DFT results

## Zr3Ta2C5 (C2/m)
TM results
theoretical electronic band gap: 0.00 eV

## zircon-type TmVO4
GAM results
maximum local spin moment: 1.661 μB

## ScV2AlO6 (R3)
PBEsol+DMFT results
max. long-lived d moment (PM state): 1.926 μB
maximum equal-time d-shell moment: 2.144 μB

## NbWCr2 (P4/mmm), neutral W vacancy, 32-atom cell
hybrid DFT (HSE06) results
density of states within about 0.4 eV of the Fermi energy: 0.609 states/eV per atom